Calculated properties

rhombohedral La2GaRhO6 in R-3, temperature: 300
functional: Boltzmann equation in PET-MAD (on a structure that the potential relaxed and DFT didn't)
phonon MFP at 50% of cumulative κL at 300 K from the Boltzmann transport equation with an MLIP: 1.2 nm

SrSiS2 in P21/m, temperature: 300
functional: Boltzmann equation in PET-MAD (on a structure that the potential relaxed and DFT didn't)
phonon MFP at 50% of cumulative κL at 300 K from the Boltzmann transport equation with an MLIP: 34.1 nm

trigonal CaCd2As2 in P-3m1, temperature: 300, grain: 50
functional: Boltzmann equation in PET-MAD (on a structure that the potential relaxed and DFT didn't)
phonon MFP at 50% of cumulative κL at 300 K from the Boltzmann transport equation with an MLIP: 33.6 nm
κl,avg (grain size 50 nm, 300 K, MLIP-BTE): 1.4 W/(m K)

trigonal PbGeTeO6 in P312, temperature: 300
functional: Boltzmann equation in PET-OMat (on a structure that the potential relaxed and DFT didn't)
phonon MFP at 50% of cumulative κL at 300 K from the Boltzmann transport equation with an MLIP: 10.3 nm

trigonal Bi2PtSe2S3 in P-3m1, temperature: 300
functional: Boltzmann equation in PET-MAD (on a structure that the potential relaxed and DFT didn't)
phonon MFP at 50% of cumulative κL at 300 K from the Boltzmann transport equation with an MLIP: 53.7 nm

hexagonal Na2S in P-62m, temperature: 300
functional: Boltzmann equation in PET-MAD (on a structure that the potential relaxed and DFT didn't)
phonon MFP at 50% of cumulative κL at 300 K from the Boltzmann transport equation with an MLIP: 4.2 nm

trigonal ScGaF6 in P312, temperature: 300
functional: Boltzmann equation in PET-MAD (on a structure that the potential relaxed and DFT didn't)
phonon MFP at 50% of cumulative κL at 300 K from the Boltzmann transport equation with an MLIP: 27.1 nm

cubic NaCaP in F-43m, temperature: 300
functional: Boltzmann equation in PET-OMAD (on a structure that the potential relaxed and DFT didn't)
phonon MFP at 50% of cumulative κL at 300 K from the Boltzmann transport equation with an MLIP: 24.6 nm

chalcopyrite CuGaTe2 in I-42d, temperature: 300
functional: Boltzmann equation in PET-OMAD (on a structure that the potential relaxed and DFT didn't)
phonon MFP at 50% of cumulative κL at 300 K from the Boltzmann transport equation with an MLIP: 182.7 nm

Na2PdO3 in C2/m, temperature: 300
functional: Boltzmann equation in PET-MAD (on a structure that the potential relaxed and DFT didn't)
phonon MFP at 50% of cumulative κL at 300 K from the Boltzmann transport equation with an MLIP: 29.4 nm

GaF3 in R-3c, temperature: 300
functional: Boltzmann equation in PET-OMAD (on a structure that the potential relaxed and DFT didn't)
phonon MFP at 50% of cumulative κL at 300 K from the Boltzmann transport equation with an MLIP: 19.6 nm

half-Heusler TiPtGe in F-43m, temperature: 300
functional: Boltzmann equation in PET-OMat (on a structure that the potential relaxed and DFT didn't)
phonon MFP at 50% of cumulative κL at 300 K from the Boltzmann transport equation with an MLIP: 130.7 nm

1T-HfS2 in P-3m1, temperature: 300
functional: Boltzmann equation in PET-MAD (on a structure that the potential relaxed and DFT didn't)
phonon MFP at 50% of cumulative κL at 300 K from the Boltzmann transport equation with an MLIP: 78.4 nm

hexagonal CdCN2 in P63/mmc, temperature: 300
functional: Boltzmann equation in PET-MAD (on a structure that the potential relaxed and DFT didn't)
phonon MFP at 50% of cumulative κL at 300 K from the Boltzmann transport equation with an MLIP: 20.8 nm

rhombohedral Ti2Ru3As2 in R3m, temperature: 300
functional: Boltzmann equation in PET-MAD (on a structure that the potential relaxed and DFT didn't)
phonon MFP at 50% of cumulative κL at 300 K from the Boltzmann transport equation with an MLIP: 24.4 nm

Sc2SeS2 in Immm, temperature: 300
functional: Boltzmann equation in PET-OMAD (on a structure that the potential relaxed and DFT didn't)
phonon MFP at 50% of cumulative κL at 300 K from the Boltzmann transport equation with an MLIP: 28.4 nm

orthorhombic K4ZnBeO4 in I222, temperature: 300
functional: Boltzmann equation in PET-MAD (on a structure that the potential relaxed and DFT didn't)
phonon MFP at 50% of cumulative κL at 300 K from the Boltzmann transport equation with an MLIP: 5.1 nm

orthorhombic BeSiS3 in C222, temperature: 300
functional: Boltzmann equation in PET-MAD (on a structure that the potential relaxed and DFT didn't)
phonon MFP at 50% of cumulative κL at 300 K from the Boltzmann transport equation with an MLIP: 97.2 nm

HgHfB2O6 in R-3, temperature: 300
functional: Boltzmann equation in PET-MAD (on a structure that the potential relaxed and DFT didn't)
phonon MFP at 50% of cumulative κL at 300 K from the Boltzmann transport equation with an MLIP: 13.7 nm

tetragonal BaSrTi2N4 in P4mm, temperature: 300
functional: Boltzmann equation in PET-OMAD (on a structure that the potential relaxed and DFT didn't)
phonon MFP at 50% of cumulative κL at 300 K from the Boltzmann transport equation with an MLIP: 9.5 nm

chalcopyrite MgGeAs2, temperature: 300
functional: Boltzmann equation in PET-OMAD (on a structure that the potential relaxed and DFT didn't)
phonon MFP at 50% of cumulative κL at 300 K from the Boltzmann transport equation with an MLIP: 75.4 nm

orthorhombic KZn2F5 in Cmmm, temperature: 300
functional: Boltzmann equation in PET-MAD (on a structure that the potential relaxed and DFT didn't)
phonon MFP at 50% of cumulative κL at 300 K from the Boltzmann transport equation with an MLIP: 6.9 nm

LiBaYO3 in Cmcm, temperature: 300
functional: Boltzmann equation in PET-OMAD, on a structure that the potential relaxed and DFT didn't
phonon MFP at 50% of cumulative κL at 300 K from the Boltzmann transport equation with an MLIP: 7.3 nm

hexagonal KRhO2 in P63/mmc, temperature: 300
functional: Boltzmann equation in PET-MAD (on a structure that the potential relaxed and DFT didn't)
phonon MFP at 50% of cumulative κL at 300 K from the Boltzmann transport equation with an MLIP: 59.3 nm